Task: estimate the r²SCAN+D4 result for TiMoS in P4/nmm.
Answer: density 6.07 g/cm³, energy above competing phases 120 meV/atom and states at Fermi level 0.42 per eV per atom

Task: estimate the a learned potential, quasi-harmonic to first order, on a structure that the potential relaxed and DFT didn't result for CaAgSb in F-43m.
Answer: thermal expansion along c at 300 K by a learned potential 16.9 10⁻⁶/K

Task: estimate the Boltzmann equation in r²SCAN result for cubic dicalcium germanide (temperature: 300).
Answer: mean lattice thermal conductivity in r2SCAN at 300 K 6.5 W/(m K), lattice thermal conductivity in its worst direction at 300 K by the Boltzmann equation in r2SCAN 6.52 W/(m K), ratio of the best direction's lattice thermal conductivity to the worst's at 300 K by the Boltzmann equation in r2SCAN 1.00, mean width of the phonons, as a share of their frequency, at 300 K by the Boltzmann equation in r2SCAN 1.6 % and share of the lattice thermal conductivity that is tunnelling between modes at 300 K by the Boltzmann equation in r2SCAN 4 %

Q: What does linear response in r²SCAN give for cubic TiReTc2 in Fm-3m?
A: The electron-phonon coupling λ is 0.80.

Q: What does r²SCAN give for CeNi4Si in Cmmm?
A: The density is 8.25 g/cm³, the energy above competing phases is -25 meV/atom, the cohesive energy is 5.10 eV/atom and the states at Fermi level is 0.79 per eV per atom.

Task: estimate the r²SCAN+rVV10 result for rhombohedral MgZr2CF4 in R-3m.
Answer: net moment 0.0 μB/atom

Task: estimate the r²SCAN result for monoclinic Nb6Cu4Ga3 in C2/m.
Answer: density 8.70 g/cm³, energy above competing phases 14 meV/atom, cohesive energy 5.07 eV/atom and states at Fermi level 0.55 per eV per atom

Task: estimate the r²SCAN result for tetragonal LiCu3Ti5O6 in I4mm.
Answer: density 5.92 g/cm³, energy above competing phases 174 meV/atom, cohesive energy 5.67 eV/atom and states at Fermi level 0.46 per eV per atom

Q: What does r²SCAN give for trigonal BaYIO6 in P312?
A: The hydrostatic piezoelectric coefficient is 0.0 pC/N, the largest piezoelectric shear coefficient is 11.7 pC/N and the largest coupling of a shear thickness vibration is 4.3 %.

Q: What does r²SCAN give for the (10-14) rhombohedral NaScS2 surface in R-3m?
A: The semilocal ionisation energy is 5.41 eV and the semilocal electron affinity is 3.35 eV.

Task: estimate the r²SCAN result for orthorhombic MgPdZn in Pnma.
Answer: volume 16 Å³/atom

Q: What does r²SCAN give for tetragonal RaNbVN4 in I4mm?
A: The net moment is 0.0 μB/atom.

Task: estimate the Boltzmann equation in PET-MAD (on a structure that the potential relaxed and DFT didn't) result for KRhO2 in P63/mmc (temperature: 300).
Answer: free path beyond which half of the heat is carried at 300 K by the Boltzmann equation in a learned potential 59.3 nm

Q: What does r²SCAN+D4 give for HfTi2S6 in C2/m?
A: The density is 4.18 g/cm³ and the energy above competing phases is 14 meV/atom.

Q: What does G0W0 from r²SCAN (with r²SCAN's spin-orbit coupling added) give for orthorhombic PbS (lead sulphide) in Immm?
A: The calculated least direct gap by G0W0 with spin-orbit coupling is 1.14 eV and the calculated excess of the least direct gap over the band gap by G0W0 with spin-orbit coupling is 0.00 eV.

Task: estimate the PBEsol result for orthorhombic PtCuIn3Sn in Pmm2 (wavelength: 800, thickness: 10).
Answer: least plasma energy over polarisations 6.28 eV, reflectance at 800 nm 70 %, plasmonic quality −ε1/ε2 at 800 nm 0.53, lightness L* 87, redness a* -1 and yellowness b* -1